Simulation summary

crystal & symmetry & system & expt. & method & remark & result \\
\hline
Ca2Ir & Fm-3m & (211) surface & - & r2SCAN+rVV10 & - & E$_{vac}$ − E$_{F}$ 2.98 eV \\
AlNb3O6 & P6322 & (0001) surface & - & r2SCAN & - & E$_{vac}$ − E$_{F}$ 4.91 eV \\
Al$_{2}$Ti$_{2}$C & P$\bar{3}$m1 & - & - & r2SCAN+rVV10 & - & bulk elastic modulus 134 GPa \\
ferric oxide & Imma & - & Fe2O3 (hematite, R-3c): shear modulus 91 GPa (298 K), Young's modulus 200 GPa (approximate) & r2SCAN+U & - & shear elastic modulus 65 GPa; elastic modulus 173 GPa \\
InCd$_{2}$Mg$_{5}$TlTe$_{8}$ & P2$_{1}$/m & - & - & r2SCAN & - & calculated direct gap E$_{g}$^dir 1.53 eV \\
NbSbO$_{5}$ & Cc & (111)-oriented surface & - & r2SCAN & may be polar & γ$_{surf}$ 1.25 J/m2 \\
Y$_{2}$NaOF$_{5}$ & P3m1 & (10$\bar{1}$1)-oriented surface & - & r2SCAN & - & γ$_{surf}$ 0.52 J/m2 \\
RbCuHfSeS2 & Cmcm & - & - & r2SCAN & - & atomic volume 23.8 Å³/atom \\
Al$_{2}$InScO$_{6}$ & Pmc2$_{1}$ & (100)-oriented surface & - & r2SCAN & - & ionization potential 5.70 eV \\
hollandite titanium dioxide & I4/m & - & TiO2 (rutile, P42/mnm): bulk modulus 215.5 GPa (adiabatic, ultrasonic) & r2SCAN+U & - & bulk elastic modulus 116 GPa \\
AgTeO$_{3}$ & R3 & - & - & r2SCAN & - & mass per unit volume 6.49 g/cm3; cohesive energy E$_{c}$ 3.43 eV per atom \\
Pt$_{2}$Ca$_{3}$ & R$\bar{3}$ & - & - & r2SCAN & - & magnetic moment per atom 0.00 Bohr magnetons per atom \\
Ta$_{2}$ZnF$_{12}$ & R$\bar{3}$ & - & - & r2SCAN+D4 & - & mass per unit volume 5.36 g/cm3; E$_{hull}$ (compound itself excluded from the hull) -32 meV atom⁻¹ \\
Ba8Mo8O31(O2) & P1 & - & - & HSE06 & - & calculated band-gap energy 4.86 eV \\
Zr$_{3}$N & P6$_{3}$22 & (11$\bar{2}$2)-oriented surface & - & LDA & - & γ$_{surf}$ 2.23 J/m2 \\
Ta9S & P4/mmm & - & - & r2SCAN+D4 & - & atomic volume 17.4 Å³/atom \\
TiRhSi & Pnma & (101) surface & - & r2SCAN & - & γ$_{surf}$ 2.22 J/m2 \\
lanthanum(III) selenide & Pnma & - & - & r2SCAN+rVV10 & - & atomic volume 28.0 Å³/atom \\
In5Zr8N11 & R-3m & - & - & PBEsol & - & atomic volume 14.9 Å³/atom \\
AlIr$_{6}$Co & P4/mmm & (112)-oriented surface & - & RPBE & - & RPBE ΔE$_{ads}$(*H) -0.39 eV; ΔE_OH* (RPBE) 0.21 eV; energy of adsorption of H minus that of OH using the Hammer–Hansen–Nørskov revised PBE (RPBE) functional -0.60 eV \\
Nb$_{7}$Mn$_{3}$O$_{14}$ & Cmcm & - & - & r2SCAN & the magnetic order is undecided & magnetic moment per atom 0.00 Bohr magnetons per atom \\
PdCa$_{2}$CsSbO$_{6}$ & C2/c & - & - & r2SCAN+rVV10 & - & calculated band-gap energy 2.03 eV \\
Ag3Al2V3O12 & Ia-3d & - & - & HSE06 & - & calculated band-gap energy 3.46 eV \\
NiSc$_{2}$As & Amm2 & - & - & r2SCAN & - & magnetic moment per atom 0.00 Bohr magnetons per atom \\
Mo$_{7}$TiN$_{12}$ & Cm & (13$\bar{4}$)-oriented surface & - & PBEsol & - & γ$_{surf}$ 2.01 J/m2 \\
RuHg$_{7}$Ag$_{14}$Si$_{6}$O$_{28}$ & C2 & - & - & r2SCAN & the magnetic order is undecided & magnetic moment per atom 0.02 Bohr magnetons per atom \\
Pt$_{12}$FeMg$_{3}$ & P4/mmm & - & - & r2SCAN & - & shear elastic modulus 88 GPa; elastic modulus 233 GPa \\
Hf$_{5}$Te$_{4}$ & I4/m & - & - & r2SCAN & - & magnetic moment per atom 0.00 Bohr magnetons per atom \\
Ir2Zn11 & I-43m & - & - & r2SCAN & - & shear elastic modulus 54 GPa; elastic modulus 143 GPa \\
Pd$_{7}$Ag$_{2}$F$_{18}$ & P2$_{1}$/c & - & - & r2SCAN+rVV10 & - & magnetic moment per atom 0.00 Bohr magnetons per atom \\
thallium tungstate & C2 & - & - & r2SCAN+rVV10 & - & atomic volume 18.8 Å³/atom \\
Nb$_{2}$MgO$_{4}$ & Pnnm & - & - & DD-RSH-CAM with spin-orbit coupling & - & calculated band-gap energy 2.32 eV \\